Simulation summary

r2SCAN run on MoGa2 (Cmcm, No. 63), substrate: Cu(001) finished: strain at the best simple match to Cu(001) = 1.9 %, smallest cell that fits Cu(001) within 2% = 13 Å²